compound & system & functional & remark & result \\
\hline
indium gallium oxide (amorphous, 1 In per 5 Ga) & Ga atom (bonded to 4 O; 2.91 Å from the defect) at an O vacancy holding one H (charge +1; as H on metal; the missing O was bonded to 1 In and 3 Ga; nearest metals Ga at 2.0 Å, In at 2.3 Å, Ga at 2.4 Å, Ga at 2.9 Å and In at 3.6 Å) & r2SCAN & not checked against measurements; a learned potential made the glass; without the cell's charged background, about 0.2 eV higher per unit of positive charge; with the core hole its sign may differ & initial-state contribution to the Ga 1s binding energy shift from the average over Ga atoms in the defect-free film 0.50 eV; initial-state Ga 1s core-level shift (CLS) from the same atom's binding energy in the pristine structure 0.00 eV \\
gallium zinc oxide (amorphous, 5 Ga per 1 Zn) & Ga atom (bonded to 5 O; 2.54 Å from the defect) at interstitial H (charge +1; as a hydroxyl; nearest metals Ga at 2.5 Å, Ga at 2.5 Å, Zn at 2.6 Å, Zn at 2.9 Å and Ga at 3.1 Å) & r2SCAN & not checked against measurements; a learned potential made the glass; without the cell's charged background, about 0.2 eV higher per unit of positive charge; with the core hole its sign may differ & initial-state contribution to the Ga 1s binding energy shift from the average over Ga atoms in the defect-free film 0.00 eV; initial-state Ga 1s core-level shift (CLS) from the same atom's binding energy in the pristine structure 0.44 eV \\
Ga2O3 (amorphous) & Ga atom (bonded to 4 O; 3.07 Å from the defect) at an O vacancy holding two H (charge +2; as one H on metal and a hydroxyl; the missing O was bonded to 3 Ga; nearest metals Ga at 1.8 Å, Ga at 1.9 Å, Ga at 2.4 Å, Ga at 3.1 Å and Ga at 3.5 Å) & r2SCAN & not checked against measurements; a learned potential made the glass; without the cell's charged background, about 0.2 eV higher per unit of positive charge; with the core hole its sign may differ & initial-state contribution to the Ga 1s binding energy shift from the average over Ga atoms in the defect-free film 0.78 eV; initial-state Ga 1s core-level shift (CLS) from the same atom's binding energy in the pristine structure 0.26 eV \\
amorphous InGaZnO4 (cooled at 270 K/ps) & Ga atom (bonded to 4 O; 3.96 Å from the defect) at an O vacancy (charge 0; the missing O was bonded to 1 In and 2 Zn; nearest metals Zn at 1.4 Å, In at 1.7 Å, Zn at 1.8 Å, In at 3.2 Å and Zn at 3.5 Å) & r2SCAN & not checked against measurements; a learned potential made the glass; the structure isn't a minimum in HSE06; with the core hole its sign may differ & initial-state contribution to the Ga 1s binding energy shift from the average over Ga atoms in the defect-free film 0.20 eV; initial-state Ga 1s core-level shift (CLS) from the same atom's binding energy in the pristine structure -0.03 eV \\
amorphous 3:1:1 indium-gallium-zinc oxide & Ga atom (bonded to 5 O; 3.70 Å from the defect) at interstitial H (charge -1; as H on metal; nearest metals Zn at 1.7 Å, In at 1.9 Å, In at 3.0 Å, In at 3.3 Å and Ga at 3.4 Å) & r2SCAN & not checked against measurements; a learned potential made the glass; usually not the lowest form at this charge; without the cell's charged background, about 0.2 eV higher per unit of positive charge; with the core hole its sign may differ & initial-state contribution to the Ga 1s binding energy shift from the average over Ga atoms in the defect-free film 0.23 eV; initial-state Ga 1s core-level shift (CLS) from the same atom's binding energy in the pristine structure 0.11 eV \\
amorphous In-Ga-Zn oxide (In:Ga:Zn = 1:2:1) & Ga atom (bonded to 5 O; 3.31 Å from the defect) at interstitial H (charge +1; as a hydroxyl; nearest metals Ga at 2.4 Å, In at 2.6 Å, In at 2.7 Å, In at 2.9 Å and In at 3.0 Å) & r2SCAN & not checked against measurements; a learned potential made the glass; without the cell's charged background, about 0.2 eV higher per unit of positive charge; with the core hole its sign may differ & initial-state contribution to the Ga 1s binding energy shift from the average over Ga atoms in the defect-free film -0.02 eV; initial-state Ga 1s core-level shift (CLS) from the same atom's binding energy in the pristine structure -0.13 eV \\
amorphous 1:3:6 indium-gallium-zinc oxide & Ga atom (bonded to 4 O; 3.90 Å from the defect) at interstitial H (charge +1; as a hydroxyl; nearest metals Ga at 2.4 Å, Zn at 2.6 Å, Zn at 2.7 Å, Zn at 2.8 Å and Ga at 3.2 Å) & r2SCAN & not checked against measurements; a learned potential made the glass; without the cell's charged background, about 0.2 eV higher per unit of positive charge; with the core hole its sign may differ & initial-state contribution to the Ga 1s binding energy shift from the average over Ga atoms in the defect-free film -0.17 eV; initial-state Ga 1s core-level shift (CLS) from the same atom's binding energy in the pristine structure 0.13 eV \\
amorphous In-Ga-Zn oxide (In:Ga:Zn = 1:3:2) & Ga atom (bonded to 4 O; 3.50 Å from the defect) at an O vacancy (charge +2; the missing O was bonded to 1 In and 2 Ga; nearest metals Ga at 2.2 Å, In at 2.6 Å, Ga at 3.0 Å, Zn at 3.4 Å and In at 3.5 Å) & r2SCAN & not checked against measurements; a learned potential made the glass; includes a lasting rearrangement of the glass; without the cell's charged background, about 0.2 eV higher per unit of positive charge; with the core hole its sign may differ & initial-state contribution to the Ga 1s binding energy shift from the average over Ga atoms in the defect-free film -0.09 eV; initial-state Ga 1s core-level shift (CLS) from the same atom's binding energy in the pristine structure -0.15 eV \\
amorphous 2:3:1 indium-gallium-zinc oxide & Ga atom (bonded to 5 O; 3.52 Å from the defect) at interstitial H (charge +1; as a hydroxyl; nearest metals Ga at 2.4 Å, In at 2.4 Å, Zn at 2.5 Å, Ga at 2.6 Å and Ga at 2.9 Å) & r2SCAN & not checked against measurements; a learned potential made the glass; without the cell's charged background, about 0.2 eV higher per unit of positive charge; with the core hole its sign may differ & initial-state contribution to the Ga 1s binding energy shift from the average over Ga atoms in the defect-free film 0.13 eV; initial-state Ga 1s core-level shift (CLS) from the same atom's binding energy in the pristine structure 0.02 eV \\
amorphous 2:1:1 indium-gallium-zinc oxide & Ga atom (with a share of the trapped electrons; neighbours O at 1.84, 1.86 and 1.94 Å; nearest metal Ga at 2.47 Å; 2.68 Å from the defect) at an O vacancy holding one H (charge -1; as H on metal; the missing O was bonded to 1 In, 1 Ga and 2 Zn; nearest metals In at 1.8 Å, Zn at 2.0 Å, Zn at 2.3 Å, Ga at 2.7 Å and Ga at 3.5 Å) & r2SCAN & not checked against measurements; a learned potential made the glass; it may ionize in a larger cell; metals trap two of the electrons, and in HSE06 such forms are almost never as stable as charge +1; without the cell's charged background, about 0.2 eV higher per unit of positive charge; with the core hole its sign may differ & initial-state contribution to the Ga 1s binding energy shift from the average over Ga atoms in the defect-free film -0.24 eV; initial-state Ga 1s core-level shift (CLS) from the same atom's binding energy in the pristine structure -0.17 eV \\
amorphous 2:2:1 indium-gallium-zinc oxide & Ga atom (bonded to 5 O; 3.36 Å from the defect) at interstitial H (charge -1; as H on metal; nearest metals Zn at 1.6 Å, In at 1.9 Å, In at 3.0 Å, Zn at 3.3 Å and Zn at 3.3 Å) & r2SCAN & not checked against measurements; a learned potential made the glass; usually not the lowest form at this charge; includes a lasting rearrangement of the glass; without the cell's charged background, about 0.2 eV higher per unit of positive charge; with the core hole its sign may differ & initial-state contribution to the Ga 1s binding energy shift from the average over Ga atoms in the defect-free film 0.27 eV; initial-state Ga 1s core-level shift (CLS) from the same atom's binding energy in the pristine structure 0.06 eV \\
amorphous 1:4:1 indium-gallium-zinc oxide & Ga atom (bonded to 4 O; 2.88 Å from the defect) at an O vacancy (charge +2; the missing O was bonded to 3 Ga; nearest metals Ga at 2.0 Å, Ga at 2.1 Å, Ga at 2.2 Å, Ga at 2.9 Å and Ga at 3.5 Å) & r2SCAN & not checked against measurements; a learned potential made the glass; includes a lasting rearrangement of the glass; without the cell's charged background, about 0.2 eV higher per unit of positive charge; with the core hole its sign may differ & initial-state contribution to the Ga 1s binding energy shift from the average over Ga atoms in the defect-free film -0.21 eV; initial-state Ga 1s core-level shift (CLS) from the same atom's binding energy in the pristine structure 0.14 eV \\
indium gallium oxide (amorphous, 3 In per 1 Ga) & Ga atom (bonded to 4 O; 3.23 Å from the defect) at interstitial H (charge +1; as a hydroxyl; nearest metals In at 2.5 Å, In at 2.7 Å, In at 2.7 Å, In at 2.9 Å and In at 3.0 Å) & r2SCAN & not checked against measurements; a learned potential made the glass; includes a lasting rearrangement of the glass; without the cell's charged background, about 0.2 eV higher per unit of positive charge; with the core hole its sign may differ & initial-state contribution to the Ga 1s binding energy shift from the average over Ga atoms in the defect-free film 0.20 eV; initial-state Ga 1s core-level shift (CLS) from the same atom's binding energy in the pristine structure -0.07 eV \\
amorphous 1:1:4 indium-gallium-zinc oxide & Ga atom (bonded to 4 O; 3.28 Å from the defect) at interstitial H (charge -1; as H on metal; nearest metals Ga at 1.5 Å, In at 2.3 Å, Zn at 2.5 Å, Zn at 2.5 Å and Zn at 3.1 Å) & r2SCAN & not checked against measurements; a learned potential made the glass; usually not the lowest form at this charge; includes a lasting rearrangement of the glass; without the cell's charged background, about 0.2 eV higher per unit of positive charge; with the core hole its sign may differ & initial-state contribution to the Ga 1s binding energy shift from the average over Ga atoms in the defect-free film -0.03 eV; initial-state Ga 1s core-level shift (CLS) from the same atom's binding energy in the pristine structure 0.17 eV \\
amorphous 4:2:3 indium-gallium-zinc oxide & Ga atom (bonded to 4 O; 3.82 Å from the defect) at interstitial H (charge +1; as a hydroxyl; nearest metals Ga at 2.4 Å, Zn at 2.5 Å, In at 2.5 Å, Zn at 2.7 Å and In at 2.7 Å) & r2SCAN & not checked against measurements; a learned potential made the glass; without the cell's charged background, about 0.2 eV higher per unit of positive charge; with the core hole its sign may differ & initial-state contribution to the Ga 1s binding energy shift from the average over Ga atoms in the defect-free film -0.32 eV; initial-state Ga 1s core-level shift (CLS) from the same atom's binding energy in the pristine structure 0.03 eV \\
indium gallium oxide (amorphous, 1 In per 1 Ga) & Ga atom (bonded to 5 O; 2.76 Å from the defect) at interstitial H (charge -1; as H on metal; nearest metals Ga at 1.6 Å, Ga at 2.0 Å, Ga at 2.8 Å, In at 3.2 Å and In at 3.2 Å) & r2SCAN & not checked against measurements; a learned potential made the glass; usually not the lowest form at this charge; without the cell's charged background, about 0.2 eV higher per unit of positive charge; with the core hole its sign may differ & initial-state contribution to the Ga 1s binding energy shift from the average over Ga atoms in the defect-free film -0.15 eV; initial-state Ga 1s core-level shift (CLS) from the same atom's binding energy in the pristine structure -0.03 eV \\
amorphous 3:1:2 indium-gallium-zinc oxide & Ga atom (neighbours O at 1.84, 1.84, 1.87 and 1.87 Å; nearest metal Zn at 2.86 Å; 3.72 Å from the defect) at interstitial H (charge +1; as a hydroxyl; nearest metals Zn at 2.3 Å, Zn at 2.3 Å, Zn at 2.5 Å, In at 2.6 Å and In at 2.7 Å) & r2SCAN & not checked against measurements; a learned potential made the glass; without the cell's charged background, about 0.2 eV higher per unit of positive charge; with the core hole its sign may differ & initial-state contribution to the Ga 1s binding energy shift from the average over Ga atoms in the defect-free film 0.00 eV; initial-state Ga 1s core-level shift (CLS) from the same atom's binding energy in the pristine structure 0.36 eV \\
amorphous 3:2:1 indium-gallium-zinc oxide & Ga atom (bonded to 4 O; 3.75 Å from the defect) at an O vacancy holding two H (charge +2; as one H on metal and a hydroxyl; the missing O was bonded to 2 In and 1 Zn; nearest metals In at 1.9 Å, Zn at 2.3 Å, In at 2.6 Å, Ga at 2.9 Å and Ga at 3.3 Å) & r2SCAN & not checked against measurements; a learned potential made the glass; without the cell's charged background, about 0.2 eV higher per unit of positive charge; with the core hole its sign may differ & initial-state contribution to the Ga 1s binding energy shift from the average over Ga atoms in the defect-free film 0.01 eV; initial-state Ga 1s core-level shift (CLS) from the same atom's binding energy in the pristine structure 0.03 eV \\
amorphous Ga-Zn oxide (Ga:Zn = 2:1) & Ga atom (bonded to 4 O; 2.76 Å from the defect) at interstitial H (charge +1; as a hydroxyl; nearest metals Ga at 2.2 Å, Ga at 2.3 Å, Ga at 2.6 Å, Ga at 2.8 Å and Ga at 3.4 Å) & r2SCAN & not checked against measurements; a learned potential made the glass; without the cell's charged background, about 0.2 eV higher per unit of positive charge; with the core hole its sign may differ & initial-state contribution to the Ga 1s binding energy shift from the average over Ga atoms in the defect-free film 0.04 eV; initial-state Ga 1s core-level shift (CLS) from the same atom's binding energy in the pristine structure -0.03 eV \\
gallium zinc oxide (amorphous, 1 Ga per 1 Zn) & Ga atom (bonded to 4 O; 2.51 Å from the defect) at an O vacancy holding one H (charge +1; as H on metal; the missing O was bonded to 2 Ga and 2 Zn; nearest metals Ga at 1.8 Å, Zn at 2.0 Å, Ga at 2.5 Å, Zn at 2.7 Å and Zn at 2.9 Å) & r2SCAN & not checked against measurements; a learned potential made the glass; without the cell's charged background, about 0.2 eV higher per unit of positive charge; with the core hole its sign may differ & initial-state contribution to the Ga 1s binding energy shift from the average over Ga atoms in the defect-free film 0.23 eV; initial-state Ga 1s core-level shift (CLS) from the same atom's binding energy in the pristine structure 0.16 eV \\
amorphous 2:1:3 indium-gallium-zinc oxide & Ga atom (bonded to 4 O; to 5 O without the defect; 2.28 Å from the defect) at an O vacancy holding one H (charge +1; as H on metal; the missing O was bonded to 1 In, 2 Ga and 1 Zn; nearest metals Ga at 1.8 Å, Zn at 2.0 Å, Ga at 2.3 Å, In at 2.6 Å and In at 3.3 Å) & r2SCAN & not checked against measurements; a learned potential made the glass; without the cell's charged background, about 0.2 eV higher per unit of positive charge; with the core hole its sign may differ & initial-state contribution to the Ga 1s binding energy shift from the average over Ga atoms in the defect-free film 0.15 eV; initial-state Ga 1s core-level shift (CLS) from the same atom's binding energy in the pristine structure 0.23 eV \\
indium gallium oxide (amorphous, 1 In per 2 Ga) & Ga atom (neighbours O at 1.84, 1.86, 1.88 and 1.89 Å; nearest metal Ga at 3.10 Å), defect-free, melt-quenched sample 1 & r2SCAN & not checked against measurements; a learned potential made the glass & initial-state contribution to the Ga 1s binding energy shift from the average over Ga atoms in the defect-free film 0.04 eV \\
gallium zinc oxide (amorphous, 1 Ga per 2 Zn) & Ga atom (bonded to 4 O; 2.88 Å from the defect) at interstitial H (charge -1; as H on metal; nearest metals Zn at 1.6 Å, Zn at 1.8 Å, Ga at 2.8 Å, Ga at 2.9 Å and Ga at 3.1 Å) & r2SCAN & not checked against measurements; a learned potential made the glass; usually not the lowest form at this charge; without the cell's charged background, about 0.2 eV higher per unit of positive charge; with the core hole its sign may differ & initial-state contribution to the Ga 1s binding energy shift from the average over Ga atoms in the defect-free film -0.30 eV; initial-state Ga 1s core-level shift (CLS) from the same atom's binding energy in the pristine structure -0.06 eV \\